Task: estimate the HISS result for the (100) surface of Rb2PdH4 in P42/mnm (14.5 Å film).
Answer: electron affinity 1.08 eV

Q: What does PBEsol give for Pd13Cu3 in Amm2?
A: The density of states within about 0.4 eV of the Fermi level is 1.435 states/eV per atom.

Task: estimate the LDA result for orthorhombic Ta-Nb-W compound Ta$_5$NbW$_6$ in Immm.
Answer: density of states within about 0.4 eV of the Fermi level 0.735 states/eV per atom

Q: What does PBEsol give for L12 TiIr3 in Pm-3m?
A: The density of states within about 0.4 eV of the Fermi level is 0.721 states/eV per atom.

Task: estimate the PBEsol result for neutral V$_\text{S}$ (next to 2 Co and 2 Cu) in rhombohedral cobalt copper sulfide (Co$_3$Cu$_3$S$_8$) in R-3m (pure-element reservoirs, 28-atom supercell).
Answer: defect formation energy 1.43 eV

Q: What does vdW-DF3-opt2 give for 1T-TaS2 in P-3m1?
A: The density of states within about 0.4 eV of the Fermi level is 0.468 states/eV per atom.

Q: What does PBEsol give for neutral Ag$_\text{Co}$ in tetragonal Co-Ag-Zn compound Co$_2$AgZn$_9$ in P4/mmm (48-atom supercell)?
A: The density of states within about 0.4 eV of the Fermi level is 0.424 states/eV per atom.

Q: What does BEEF-vdW give for the (0 0 1) facet of monoclinic La-Zn-Ga compound LaZnGa$_3$ in P2$_1$/m (slab thickness = 22.8 Å) (remark: doubtful: it includes the strain energy of another functional's geometry)?
A: The surface energy is 0.88 J/m2.

Q: What does r2SCAN+D3(BJ)-ATM give for Ta$_\text{Zr}$ in hexagonal hafnium zirconium boride (HfZr$_2$B$_6$) in P6/mmm (site fraction 1/12)?
A: The substitution energy is 0.99 eV.

Task: estimate the PBE0 result for K2HgTe2 in Ibam.
Answer: theoretical widest gap near the Fermi level 2.594 eV and theoretical gap between filled and empty levels 2.594 eV

Task: estimate the HSE06 result for the (0 0 1) facet of monoclinic IrSbAs in P2$_1$/c (slab thickness = 8.8 Å).
Answer: theoretical band gap 0.00 eV
Experiment gives bulk IrSbAs (phase not stated) a band gap of 0.4 eV (ceramic, approximate thermal gap, sintered sample, data up to 800 K, resistivity versus temperature).

Task: estimate the r²SCAN result for cubic Pt-In compound PtIn in Pm-3m.
Answer: bulk modulus 160 GPa

Q: What does HSE06 give for rhombohedral Sr$_3$GeN$_3$ in R-3 (remark: doubtful)?
A: The theoretical widest gap near the Fermi level is 0.791 eV.

Task: estimate the PET-OMat-S (machine-learned potential) result for the (100) surface of MoCo3 in Pmmn (8.0 Å film).
Answer: surface energy 2.54 J/m2

Task: estimate the r2SCAN+D4 result for the (1 1 0) facet of tetragonal Al$_2$SiS in I-42d (slab thickness = 3.9 Å).
Answer: ionization energy 5.42 eV

Q: What does PET-OMat-S (machine-learned potential) give for ZnCu4NiSe8 in R3m?
A: The bulk modulus is 79 GPa.